{"formula": "Ge(100)-(2×1) with H-Ge-Ge-H dimers versus OH-terminated amorphous SiO₂ (4.1 groups/nm²)", "case": "initial uptake of SnCl4 with no inhibitor, partial pressure of the precursor: 10 Pa", "xc": "transition-state theory on HSE06-D3(BJ)//r2SCAN+rVV10 (no better than guessing on published processes)", "remark": "r2SCAN+rVV10 missed its lab check on sticking probabilities; first steps on ideal surfaces, not a film's selectivity; one patch of a glass that a learned potential made; the slab has a lower form; this approach missed its lab check on selectivity; uptake on H-terminated Ge is rough; uptake on SiO2 may be too low", "log10 of the uptake rate on hydrogen-terminated germanium relative to SiO₂ at 550 °C": -2.1}